| Crystal | Method | Energy change from the start [eV] |
|---|---|---|
| Si: silicon with 2 Pd and 1 H added, in charge state +1, structure 9fdef4 | PBEsol | 0.38 |